Calculated properties

According to r²SCAN+rVV10, a 3-atom Bi cluster on W(110), with half a layer of O in threefold hollows (2×1) (lowest form found, unreacted with the surface) (remark: this method missed its lab check) has a binding energy per atom against isolated adatoms (positive if bound) of -0.04 eV, an energy to detach one atom as an isolated adatom of -0.05 eV and a binding energy per atom against free atoms (positive if bound) of 2.96 eV.
At the rev-vdW-DF2 level, the Fe_n cluster (n = 3) on a clean wurtzite ZnO(10-10) slab (putative global minimum, unreacted with the surface) (remark: the same calculation in r2SCAN+rVV10 missed its lab check; rests on an intact structure that is metastable against reacting with the surface) shows a binding energy per atom against isolated adatoms (positive if bound) of 0.82 eV, an energy to detach one atom as an isolated adatom of 1.59 eV, an energy per atom relative to the bulk metal of 1.80 eV and a binding energy per atom against free atoms (positive if bound) of 3.24 eV.
At the r²SCAN+rVV10 level, W_6/m-HfO₂(-111) with 2.3 terminal OH/nm² and 2.3 bridging OH/nm² (putative global minimum, unreacted with the surface) (remark: this method missed its lab check; rests on an intact structure that is metastable against reacting with the surface; a lower structure may have been missed) shows a binding energy per atom against isolated adatoms (positive if bound) of 2.94 eV, an energy to detach one atom as an isolated adatom of 3.80 eV, an energy per atom relative to the bulk metal of 3.04 eV, a binding energy per atom against free atoms (positive if bound) of 5.31 eV, an energy to split into adsorbed clusters of 4 and 2 atoms of 5.08 eV and an energy to split into adsorbed clusters of 3 and 3 atoms of 5.52 eV.
At the PBEsol level, a cluster of 3 Bi atoms on the bare MgO(100) surface (putative global minimum, unreacted with the surface) (remark: the same calculation in r2SCAN+rVV10 missed its lab check; a cluster changed between flat and heaped in this method; the heaped form may be barely stable, or a saddle; the flat form isn't level) shows a binding energy per atom against isolated adatoms (positive if bound) of 1.58 eV, an energy to detach one atom as an isolated adatom of 2.28 eV and a binding energy per atom against free atoms (positive if bound) of 2.12 eV.
According to PBEsol, a 5-atom Ta cluster on monolayer WS2 (lowest form found, unreacted with the surface) (remark: the same calculation in r2SCAN+rVV10 missed its lab check; the intact adatom is only metastable) has a binding energy per atom against isolated adatoms (positive if bound) of 3.26 eV.
At the r²SCAN+rVV10 level, a cluster of 5 Fe atoms on α-cristobalite SiO₂(101) terminated by 2.4 OSi(CH3)3 and 2.4 OH groups per square nanometer (putative global minimum, unreacted with the surface) (remark: this method missed its lab check; may include a change of the surface itself; an atom lies within the surface; includes the cost of raising sunken adatoms to the surface; rests on an intact structure that is metastable against reacting with the surface) shows a binding energy per atom against isolated adatoms (positive if bound) of 1.76 eV and an energy to detach one atom as an isolated adatom of 2.54 eV.
At the PBEsol level, Au6 cluster adsorbed on monolayer MoSe₂ (putative global minimum, unreacted with the surface) (remark: the same calculation in r2SCAN+rVV10 missed its lab check) shows a binding energy per atom against isolated adatoms (positive if bound) of 1.41 eV, an energy per atom relative to the bulk metal of 1.22 eV, a binding energy per atom against free atoms (positive if bound) of 2.52 eV, an energy to split into adsorbed clusters of 4 and 2 atoms of 1.91 eV and an energy to split into adsorbed clusters of 3 and 3 atoms of 2.71 eV.
At the RPBE level, In_4/WC(0001)-W (clean surface, W-terminated) (putative global minimum, unreacted with the surface) (remark: the same calculation in r2SCAN+rVV10 missed its lab check; a larger cell may hold a lower, longer shape) shows a binding energy per atom against isolated adatoms (positive if bound) of 0.27 eV, an energy to detach one atom as an isolated adatom of 0.40 eV, a binding energy per atom against free atoms (positive if bound) of 2.57 eV and an energy to split into adsorbed clusters of 2 and 2 atoms of 0.64 eV.
According to r²SCAN+rVV10, a cluster of 2 Rh atoms on the bare monoclinic ZrO₂(-111) surface (putative global minimum, unreacted with the surface) (remark: this method missed its lab check; rests on an intact structure that is metastable against reacting with the surface) has a binding energy per atom against isolated adatoms (positive if bound) of 0.66 eV and an energy to detach one atom as an isolated adatom of 1.32 eV.
According to r²SCAN+rVV10, Ta 2-atom cluster on dimerized Si(100)-(2×1) carrying a single H on every dimer atom (putative ground state, reactive adsorption included) (remark: this method missed its lab check; an atom lies within the surface; includes the cost of raising sunken adatoms to the surface; it reacts with the surface, and a lower structure may well be missing) has a binding energy per atom against isolated adatoms (positive if bound) of 0.65 eV.
According to r²SCAN+rVV10, 4-atom Zn cluster on the Cu(111) surface (putative global minimum, unreacted with the surface) (remark: this method missed its lab check; a larger cell may hold a lower, longer shape) has a binding energy per atom against isolated adatoms (positive if bound) of 0.06 eV, an energy to detach one atom as an isolated adatom of -0.01 eV, an energy per atom relative to the bulk metal of 0.10 eV, a binding energy per atom against free atoms (positive if bound) of 1.59 eV and an energy to split into adsorbed clusters of 2 and 2 atoms of 0.28 eV.
According to PBEsol, a 3-atom Nb cluster on bare ZrN(100) (lowest form found, unreacted with the surface) (remark: the same calculation in r2SCAN+rVV10 missed its lab check) has a binding energy per atom against isolated adatoms (positive if bound) of 1.24 eV, an energy to detach one atom as an isolated adatom of 1.41 eV and an energy per atom relative to the bulk metal of 1.91 eV.
At the HSE06+D3(BJ)//r²SCAN+rVV10 level, Ti_2/4H-SiC(0001) with each topmost Si atom capped by one H (putative ground state, reactive adsorption included) (remark: the same calculation in r2SCAN+rVV10 missed its lab check; it reacts with the surface, and a lower structure may well be missing) shows a binding energy per atom against isolated adatoms (positive if bound) of 0.91 eV.
At the r²SCAN+rVV10 level, a cluster of 5 Cu atoms on the bare IrO₂(110) surface (putative global minimum, unreacted with the surface) (remark: this method missed its lab check; may include a change of the surface itself; the thin slab distorts) shows a binding energy per atom against isolated adatoms (positive if bound) of 0.50 eV, an energy to detach one atom as an isolated adatom of 0.36 eV, an energy per atom relative to the bulk metal of 0.29 eV, a binding energy per atom against free atoms (positive if bound) of 3.85 eV and an energy to split into adsorbed clusters of 3 and 2 atoms of 0.47 eV.
At the RPBE level, In_4 on bare CoSi₂(111) terminated by a Si-Co-Si trilayer (putative global minimum, unreacted with the surface) (remark: the same calculation in r2SCAN+rVV10 missed its lab check) shows a binding energy per atom against isolated adatoms (positive if bound) of -0.10 eV, an energy to detach one atom as an isolated adatom of -0.17 eV, a binding energy per atom against free atoms (positive if bound) of 2.57 eV and an energy to split into adsorbed clusters of 2 and 2 atoms of -0.19 eV.
According to r²SCAN+rVV10, Ta4 cluster adsorbed on monolayer MoTe₂ (putative global minimum, unreacted with the surface) (remark: this method missed its lab check; rests on an intact structure that is metastable against reacting with the surface; the program warned about an electronic state) has a binding energy per atom against isolated adatoms (positive if bound) of 2.48 eV and an energy to detach one atom as an isolated adatom of 3.83 eV.
According to rev-vdW-DF2, Zn_5 on 2D hexagonal BN (monolayer) (putative global minimum, unreacted with the surface) (remark: the same calculation in r2SCAN+rVV10 missed its lab check; a larger cell may hold a lower, longer shape) has a binding energy per atom against isolated adatoms (positive if bound) of 0.14 eV, an energy to detach one atom as an isolated adatom of 0.14 eV, an energy per atom relative to the bulk metal of 0.84 eV, a binding energy per atom against free atoms (positive if bound) of 0.26 eV and an energy to split into adsorbed clusters of 3 and 2 atoms of 0.49 eV.
At the r²SCAN+rVV10 level, Zn_5/(2×1)-O/Mo(110) (θ_O = 0.5 ML, O at 3-fold hollow sites) (putative global minimum, unreacted with the surface) (remark: this method missed its lab check; a larger cell may hold a lower, longer shape; the flat form isn't level) shows a binding energy per atom against isolated adatoms (positive if bound) of 0.27 eV, an energy per atom relative to the bulk metal of 0.33 eV, a binding energy per atom against free atoms (positive if bound) of 1.35 eV and an energy to split into adsorbed clusters of 3 and 2 atoms of 0.10 eV.
At the r²SCAN+rVV10 level, a 2-atom Re cluster on θ-TaN(0001), with a full layer of NH in the places of the next N (lowest form found, unreacted with the surface) (remark: this method missed its lab check; rests on an intact structure that is metastable against reacting with the surface; the program warned about an electronic state; the slab's magnetism may be an artefact; an idealized termination) shows a binding energy per atom against isolated adatoms (positive if bound) of 0.63 eV, an energy to detach one atom as an isolated adatom of 1.26 eV, an energy per atom relative to the bulk metal of 4.07 eV and a binding energy per atom against free atoms (positive if bound) of 3.89 eV.
At the r²SCAN+rVV10 level, a cluster of 2 Pd atoms on the bare NiAl(110) surface (putative global minimum, unreacted with the surface) (remark: this method missed its lab check) shows a binding energy per atom against isolated adatoms (positive if bound) of 0.05 eV, an energy to detach one atom as an isolated adatom of 0.10 eV and a binding energy per atom against free atoms (positive if bound) of 4.26 eV.
At the r²SCAN+rVV10 level, W_6 on clean β-Si₃N₄(0001) (putative global minimum, unreacted with the surface) (remark: this method missed its lab check; the intact adatom is only metastable; rests on an intact structure that is metastable against reacting with the surface; the surface is metastable, as it has a lower form) shows a binding energy per atom against isolated adatoms (positive if bound) of -0.19 eV.
At the r²SCAN+rVV10 level, a 3-atom Mn cluster on TiN(111), with a full layer of O in the places of the next N (lowest form found, unreacted with the surface) (remark: this method missed its lab check; an idealized termination) shows a binding energy per atom against isolated adatoms (positive if bound) of 0.00 eV, an energy to detach one atom as an isolated adatom of 0.11 eV and a binding energy per atom against free atoms (positive if bound) of 2.72 eV.
At the RPBE level, a 6-atom Nb cluster on bare tetragonal W2N(001), of the β-Mo2N type (lowest form found, unreacted with the surface) (remark: the same calculation in r2SCAN+rVV10 missed its lab check; a larger cell may hold a lower, longer shape; rests on an intact structure that is metastable against reacting with the surface; the surface is metastable, as it has a lower form) shows a binding energy per atom against isolated adatoms (positive if bound) of 0.74 eV, an energy to detach one atom as an isolated adatom of 0.95 eV, an energy per atom relative to the bulk metal of 0.60 eV, a binding energy per atom against free atoms (positive if bound) of 5.78 eV, an energy to split into adsorbed clusters of 4 and 2 atoms of 1.05 eV and an energy to split into adsorbed clusters of 3 and 3 atoms of 1.88 eV.